Calculated properties

SO₂ [Aea2], pressurized to 1 GPa
functional: DD-r²SCANH
computed energy gap: 6.61 eV

InCdSb [R3m]
functional: DFT-HSE06
computed energy gap: 0.00 eV

Bi₃NbO₇ [C222₁], (010)-plane biaxial strain: +0.8%
functional: GW (G0W0 from r²SCAN)
computed energy gap: 2.95 eV

Ti₄TaC₅ [I4/m]
functional: DFT-PBEsol
computed energy gap: 0.00 eV

C₇H₅NS₅ [P1̄], under uniaxial strain of -1% in the [100] direction
functional: r²SCAN+D3(BJ)
computed energy gap: 1.12 eV

ordered Ta₀.₅Nb₀.₅Pd₃ [P6̄m2], (112̄0)-plane biaxial strain: -2%
functional: r²SCAN+SOC
computed energy gap: 0.00 eV

Ta₇Co [Pm3̄], (001)-plane biaxial strain: +1.5%
functional: DFT-HSE06
computed energy gap: 0.00 eV

Rb2ZnSnTe4 [I-42m], -1% uniaxial strain along [001]
functional: sX-LDA
computed energy gap: 1.26 eV

InSH [P6̄m2]
functional: TM
computed energy gap: 0.00 eV

MgTlAlTe4 [I-4], on the lattice of MgInAlTe4
functional: mTASK
computed energy gap: 1.04 eV

CsBrF₂ [R3̄m]
functional: MGGAC
computed energy gap: 4.38 eV

GeMoSe₃Te [Pm]
functional: r²SCAN+rVV10
computed energy gap: 0.00 eV

HfZr₂Ni₄Ge₄ [Immm], under uniaxial strain of -1% in the [100] direction
functional: DFT-r2SCAN
computed energy gap: 0.00 eV

GdCuSTe [R-3m]
functional: DFT-HSE06
computed energy gap: 1.72 eV

La₂TaNbN₄O₂ [Pm], in the unit cell of Y₂TaNbN₄O₂
functional: DFT-r2SCAN
computed energy gap: 2.38 eV

Na₂VS₂F [C2/m]
functional: PBEsol+SOC
computed energy gap: 0.00 eV

InAlN2 [Pca21], on the lattice of GaAlN2
functional: GLLB-SC
computed energy gap: 3.65 eV
measured: Al0.5In0.5N (alloy, wurtzite, P63mc): optical gap 2.56 eV (film, sputtered on sapphire, degenerate n-type 10^20-10^21 cm-3, Burstein-Moss shifted)

Cs₂LiYI₆ [Fm3̄m], under uniaxial strain of +1% in the [110] direction
functional: B1WC
computed energy gap: 3.99 eV

Fe₆CN₂ [P3̄1m], pressurized to 15 GPa
functional: PBEsol+DMFT
computed energy gap: 0.00 eV

VCoNiSi₃ [R3m], under uniaxial strain of +0.75% in the [11̄00] direction
functional: DFT-r2SCAN
remark: doubtful: the gap is so narrow that the bands may be crossed or inverted
computed energy gap: 0.10 eV

wurtzite-stannite Cu₂CdGeS₄, (010)-plane biaxial strain: -0.5%
functional: CAM-B3LYP
computed energy gap: 4.60 eV
measured: unstrained Cu2CdGeS4 (orthorhombic, Pmn21): band gap 2.05 eV

C₅H₄F₂OS₂ [C2/c], +1.5% equibiaxial strain in (100), other strain components zero
functional: r²SCAN+D3(BJ)
computed energy gap: 3.59 eV

Rb₂CdGeTe₄ [I4̄2m], in the unit cell of Cs₂CdGeTe₄
functional: GW (G0W0 from PBEsol)
computed energy gap: 1.94 eV

In5AlP5Sb [Pmm2], -1% uniaxial strain along [100]
functional: DFT-HSE06
computed energy gap: 0.90 eV

LaNa₂BiS₄ [P2/m], in the unit cell of LaAg₂BiS₄
functional: DFT-HSE06
computed energy gap: 2.44 eV

Ru [Pm-3n]
functional: DFT-HSE06
computed energy gap: 0.00 eV
measured: Ru (phase not stated): band gap 0 eV (a metal, no gap)

Zr₅In₂Sn [I4/mmm]
functional: DFT-PBEsol
computed energy gap: 0.00 eV

SrCuMnGe2 [I-4m2], +2% uniaxial strain along [001]
functional: DFT-HSE06
computed energy gap: 0.00 eV

Cs2KHfOF5 [I4mm]
functional: DFT-HSE06
computed energy gap: 6.32 eV

AlB₃As₄ [R3m], under uniaxial strain of +3% in the [11̄00] direction
functional: DFT-HSE06
computed energy gap: 0.65 eV

Li₂AgAsI₆ [R3̄], pressurized to 2 GPa
functional: GLLB-SC
computed energy gap: 2.79 eV

CoSnTe [P21/c], on the lattice of RhSnTe
functional: DFT-HSE06
computed energy gap: 0.23 eV